{"formula": "monoclinic hafnia", "sg": "No. 14", "case": "Hf-site Ru, net spin 3 μB at charge +1 and 2 μB at charge 0", "xc": "DFT (r2SCAN)", "remark": "such barriers missed their lab check, and real ones can be far lower", "activation barrier for capture of an electron at charge +1, Marcus model [eV]": 2.20}